PdGa5 on AlGaSb2(110) was studied in r2SCAN, where its interface energy equals 0.58 J m-2.
Within a dielectric-dependent hybrid with spin–orbit coupling, the KTa0.5Sb0.5O3–LaGaO3 heterointerface on LaGaO3(001) is found to have a ΔE_v (KTa0.5Sb0.5O3 relative to LaGaO3) of -0.447 eV, a calculated bandgap of KTa0.5Sb0.5O3 of 5.542 eV and a calculated bandgap of LaGaO3 of 5.822 eV.
HfSi2 on Si(111), with segregated Al was studied in r2SCAN with HSE06 band edges (remark: this method failed its lab check), where its n-type Schottky barrier equals 0.53 eV and its p-type Schottky barrier equals 0.59 eV.
hcp Er(10-11) deposited on monoclinic Ba2Bi2O5(011) was studied in r2SCAN+rVV10 with HSE06 band edges (remark: this method failed a lab check: a barrier's change between two metals on one substrate; 4f levels left out), where its n-type Schottky barrier equals 0.43 eV and its p-type Schottky barrier equals 2.30 eV.
hexagonal Ti2InN(0001) deposited on γ-AgI(111)B was studied in r2SCAN+rVV10 with HSE06 band edges (remark: this method failed a lab check: a barrier's change between two metals on one substrate), where its n-type Schottky barrier equals 0.64 eV and its p-type Schottky barrier equals 1.63 eV.
an In2Se3-tet/WTe2 van der Waals heterostructure was studied in r2SCAN+rVV10, where its binding energy per unit area equals 14.49 meV/Å², its separation between the two sheets equals 3.697 Å and its interface dipole equals 0.074 eV.
Within r2SCAN, a GaN channel with a Sm0.7Mg0.3O1.35 dielectric (remark: a learned potential made the glass) is found to have a gate insulator density ρ_ins of 6.205 g/cc and an insulator's high-frequency relative permittivity ε_∞ of 3.745.
amorphous SiO2/largely crystalline HfO2 with an oxide layer of Sn (dose 10.9×10¹⁴ cations/cm²) was studied in r2SCAN (remark: a learned potential made the glass; this method failed its lab check), where its V_t shift equals 0.073 V, its Δt (thickness added to the stack) equals 4.098 Å and its formation energy per cation from the crystalline oxide equals 0.719 eV.
Si substituting for Al or Ga at the Al0.5Ga0.5As/GaAs(001) interface (areal density 1.56 × 10¹⁴ cm⁻²) was studied in r2SCAN, where its energy of segregation to the interface from within GaAs equals 0.01 eV, its energy of segregation to the interface from within Al0.5Ga0.5As equals 0.00 eV and its ΔE for solute transfer (bulk GaAs → bulk Al0.5Ga0.5As) equals 0.01 eV.
Within r2SCAN, V3Si on Si(001), with segregated In is found to have an interface energy of 1.21 J m-2.
Within dielectric-dependent PBE0, amorphous Ge0.8Si0.2O2 on Si (remark: a learned potential made the glass; this method failed its lab check) is found to have a calculated band-gap energy of the gate insulator of 7.137 eV.
Within r2SCAN, ScAg4/ZnO(000-1) is found to have an interface energy of -1.57 J m-2.
Within r2SCAN+rVV10 with HSE06 band edges, a film of tetragonal Pb2ZrTiO6(110) [perovskite (100)] on tetragonal AlGaAs2(001) [zincblende (100)] is found to have a ΔE_v (Pb2ZrTiO6 relative to AlGaAs2) of -1.70 eV.
CuTe/Si(001) was studied in r2SCAN with HSE06 band edges (remark: this method failed its lab check), where its n-type Schottky barrier equals 0.15 eV and its p-type Schottky barrier equals 0.97 eV.
hexagonal Hf(10-10) on top of tetragonal La2O2Te(102) was studied in r2SCAN+rVV10, where its shortest interatomic distance across the interface equals 2.06 Å and its interface dipole equals 2.16 eV.
Within r2SCAN with HSE06 band edges, Er5Si3/GaN(0001) (remark: this method failed its lab check; 4f levels left out) is found to have an n-type Schottky barrier of 1.25 eV and a p-type Schottky barrier of 1.90 eV.
Within r2SCAN with hybrid band edges, an In2AsP channel with a SiO1.71N0.19 dielectric (remark: a learned potential made the glass; this method failed its lab check) is found to have a conduction band offset (CBO, SiO1.71N0.19 relative to In2AsP) of 4.874 eV and a valence band offset (VBO, hole barrier) of 2.929 eV.
cubic TiW(110) [bcc (110)] on top of Td-WTe2(001) was studied in r2SCAN+rVV10, where its separation work equals 1.62 J m-2, its shortest interatomic distance across the interface equals 2.69 Å and its Φ(TiW) − Φ(WTe2) equals -0.12 eV.
VIr/H-terminated diamond(111) was studied in r2SCAN with HSE06 band edges (remark: this method failed its lab check), where its n-type Schottky barrier equals 4.42 eV and its p-type Schottky barrier equals 0.88 eV.
Within r2SCAN, crystalline AuNb on Al2O3, with 4.5 O/nm² at the interface (remark: a learned potential made the glass) is found to have a Φ_m of the separated electrode of 4.986 eV and an unrelaxed W_sep of 2.462 J m-2.
Within r2SCAN+rVV10, tetragonal Ta2B(101) on top of hexagonal V2AlC(0001) is found to have a separation work of 4.91 J m-2, a shortest interatomic distance across the interface of 2.20 Å and a Φ(Ta2B) − Φ(V2AlC) of -1.26 eV.
a Ta(110) coating on SrO(001) was studied in r2SCAN+rVV10 with HSE06 band edges, where its n-type Schottky barrier equals 0.66 eV.
the ZnS0.0625Se0.9375–AlAs heterointerface on GaAs(110) was studied in HSE06 with spin–orbit coupling, where its ΔE_v (ZnS0.0625Se0.9375 relative to AlAs) equals -0.539 eV, its calculated bandgap of ZnS0.0625Se0.9375 equals 2.326 eV and its calculated bandgap of AlAs equals 1.969 eV.
the AlAs0.8125P0.1875–Al0.5625Ga0.4375As heterointerface on GaAs(110) was studied in HSE06 with spin–orbit coupling, where its ΔE_c (Al0.5625Ga0.4375As relative to AlAs0.8125P0.1875) equals 0.298 eV, its ΔE_v (AlAs0.8125P0.1875 relative to Al0.5625Ga0.4375As) equals -0.341 eV, its calculated bandgap of AlAs0.8125P0.1875 equals 1.986 eV and its calculated bandgap of Al0.5625Ga0.4375As equals 1.943 eV.
Within r2SCAN with HSE06 band edges, Ag on ZrO2 (remark: a learned potential made the glass; doubtful) is found to have a p-type Schottky barrier of 3.864 eV.
a W(110) coating on ZnGa2O4(001) was studied in r2SCAN+rVV10 (remark: this method failed a lab check: a work of adhesion's change between two substrates), where its ideal work of separation (W_sep) equals 1.59 J m-2, its W_ad (capped at 2γ_metal) equals 1.59 J m-2 and its equilibrium wetting angle θ_eq equals 126 degrees.
Within r2SCAN+rVV10, hexagonal Hf(0001) on top of hexagonal MoTe2(0001) is found to have a shortest interatomic distance across the interface of 2.92 Å and an interface dipole of 0.31 eV.
Within r2SCAN+rVV10 with HSE06 band edges, L10 NbIr(101) deposited on monoclinic AlGa3N4(010) [wurtzite (11-20)] (remark: this method failed a lab check: a barrier's change between two metals on one substrate) is found to have an n-type Schottky barrier of 1.45 eV and a p-type Schottky barrier of 2.28 eV.
Pm-3m RuAl(110) on F-43m AlAs(110) was studied in r2SCAN+rVV10 with HSE06 band edges (remark: this method failed a lab check: a barrier's change between two metals on one substrate), where its n-type Schottky barrier equals 0.79 eV and its p-type Schottky barrier equals 1.19 eV.
Im-3m Ta(100) on Ibam Ba2ZnBi2(010) was studied in r2SCAN+rVV10 with HSE06 band edges (remark: this method failed a lab check: a barrier's change between two metals on one substrate), where its n-type Schottky barrier equals 0.10 eV and its p-type Schottky barrier equals -0.07 eV.
Within HSE06, interfacial As-site N in the In0.25Ga0.75As/GaAs(001) heterostructure (areal density 1.56 × 10¹⁴ cm⁻²) is found to have an E(As site, bulk GaAs) − E(main interface site) of 0.15 eV, an energy on the As site in the first atomic layer of In0.25Ga0.75As relative to the main interface site of 0.00 eV and an E(As site, bulk In0.25Ga0.75As) − E(main interface site) of 0.00 eV.
hexagonal Ru(10-10) on top of cubic SrTiO3(100) was studied in r2SCAN+rVV10 (remark: this method failed a lab check: work of separation), where its separation work equals 2.33 J m-2.